{"formula": "Sr2SnO4", "sg": "Cmce", "case": "Ti_Sn, on 1 of 4 sublattice sites", "xc": "DFT-HSE06", "lattice constant a [Å]": 5.659, "lattice constant b [Å]": 12.51, "lattice constant c [Å]": 5.726, "mean distance from the doped site to its 6 nearest neighbours [Å]": 1.965, "change in volume per atom [%]": -2.256}
{"formula": "ZnSnPAs", "sg": "I212121", "xc": "DFT-r2SCAN", "lattice constant a [Å]": 5.746, "lattice constant b [Å]": 5.771, "lattice constant c [Å]": 11.54}
{"formula": "CaLa2Cu3", "sg": "P4/mmm", "case": "Ce_La, on 1 of 8 sublattice sites", "xc": "DFT-r2SCAN", "lattice constant a [Å]": 3.568, "lattice constant c [Å]": 10.97, "mean distance from the doped site to its 8 nearest neighbours [Å]": 2.939, "change in volume per atom [%]": -1.371}
{"formula": "Ca3Ni7Si2", "sg": "C2/m", "case": "Y_Ca (16-fold site), on 1 of 9 sublattice sites", "xc": "DFT-PBEsol", "lattice constant a [Å]": 8.850, "lattice constant b [Å]": 5.114, "lattice constant c [Å]": 8.134, "mean distance from the doped site to its 16 nearest neighbours [Å]": 3.016, "change in volume per atom [%]": -0.226}